compound & symmetry & system & method & remark & result \\
\hline
LiMgBN$_2$ & I$\bar{4}$m2, No. 119 & neutral interstitial magnesium ($\mathrm{Mg_{i}}$), calculated in a cell of 45 atoms & HSEsol & - & calculated widest gap near the Fermi level 2.532 eV; calculated gap between filled and empty levels 1.113 eV \\
lanthanum hafnium germanide LaHfGe$_3$ & P6$_3$/mmc, No. 194 & neutral interstitial helium ($\mathrm{He_{i}}$), 30-atom cell, μ$_i$ = μ$_i$(pure element) & r²SCAN+SOC & doubtful: it includes the strain energy of another functional's geometry & defect formation energy 2.37 eV \\
GaAl4AsSb4 & Imm2 & (100) surface, 8.6 Å film & r²SCAN+rVV10 & - & surface energy 0.75 J/m² \\
intermetallic Pt$_4$CuAg & I$\bar{4}$m2, No. 119 & - & DFT-PBEsol & - & energy of mixing from Pt2Ag and Pt2Cu in the Fd-3m structure 4.252 meV/atom \\
Ag9ZnIn2 & P4/mmm & - & HISS & - & density of states within about 0.4 eV of the Fermi level 0.243 states/eV per atom \\
cobalt phosphosulfide & Pmn2$_1$, No. 31 & - & DFT (LDA) & doubtful: it includes the strain energy of another functional's geometry & energy of formation -0.77 eV per atom \\
IrO2 & P42/mnm & Sc substituting for Ir, 1 in 8 & DFT-PBEsol & - & substitution energy -6.41 eV \\
manganese iron germanide Mn$_2$FeGe & F$\bar{4}$3m, No. 216 & (110)-oriented surface, d$_{slab}$ = 4.0 Å & HISS & - & calculated band gap 0.00 eV \\
calcium vanadium oxide CaV$_2$O$_5$ & P2$_1$/m, No. 11 & substitutional iridium on the calcium site ($\mathrm{Ir_{Ca}}$), substituted fraction x = 1/4 & evGW@r²SCAN & - & calculated widest gap near the Fermi level 1.904 eV; calculated gap between filled and empty levels 1.904 eV \\
intermetallic CrIr$_2$(001) & Cmcm, No. 63 & d$_{slab}$ = 4.2 Å & HSE12 & - & work function 5.20 eV \\
magnesium copper phosphide MgCuP & F$\bar{4}$3m, No. 216 & - & PET-OMat-S (machine-learned potential) & - & lowest optical phonon at the zone centre (negative if imaginary) 120.3 cm⁻¹ \\
MoWS2Se2 & P2/m & - & GFN1-xTB (tight binding) & doubtful & hole mass (harmonic mean over directions) 2.026 m_e \\